formula, space group, case, method, remark, result
Mg4ZnSeTe4, Cm, "+2.25% (001) biaxial strain, out-of-plane dimension fixed", PBEsol+D4, -, calculated min. direct gap 1.723 eV
Sn2TeO5, P-421c, -, LAK, doubtful: it includes the strain energy of another functional's geometry, E_f -1.2 eV per atom